First-principles data

## Hg3 S8 Zn5 [P3m1, no. 156], on the lattice of Cd5Hg3S8
r²SCAN results
lowest optical phonon frequency at Γ (imaginary shown as negative): 20.51 cm^-1

## B2 P1 Sb1 [P-4m2, no. 115]
GGA-PBEsol results
lowest optical phonon frequency at Γ (imaginary shown as negative): 202.9 cm^-1

## Cd5 Hg1 S2 Te4 [P3m1, no. 156]
PET-OMat-S (machine-learned potential) results
lowest optical phonon frequency at Γ (imaginary shown as negative): 17.65 cm^-1

## Cs1 O2 Tl1 [R3m, no. 160]
PET-OMAD-S (machine-learned potential) results
lowest optical phonon frequency at Γ (imaginary shown as negative): 49.43 cm^-1
average lattice thermal conductivity at 300 K: 3.240 W/mK
basal-plane (⊥ c) lattice thermal conductivity at T = 300 K: 3.511 W/mK
phonon thermal conductivity along the c-axis at 300 K: 2.696 W/mK
κ_l,avg (300 K, no isotope scattering): 3.241 W/mK

## Ge4 Si1 Sn3 [Cm, no. 8], at 1 GPa
PET-OMAD-S (machine-learned potential) results
lowest optical phonon frequency at Γ (imaginary shown as negative): 25.01 cm^-1

## As1 Au1 Cs2 [Cmcm, no. 63], at 4 GPa
r²SCAN results
lowest optical phonon frequency at Γ (imaginary shown as negative): 44.68 cm^-1

## Ag2 Cl6 Ge1 Pb1 [R3, no. 146]
GGA-PBEsol results
lowest optical phonon frequency at Γ (imaginary shown as negative): 29.51 cm^-1
average high-frequency dielectric constant: 4.775
n_avg (long-wavelength limit, mean over directions): 2.185
double refraction (n_e − n_o): -0.045

## Au3 Pt1 [C2/m, no. 12]
HSE results
lowest optical phonon frequency at Γ (imaginary shown as negative): 62.60 cm^-1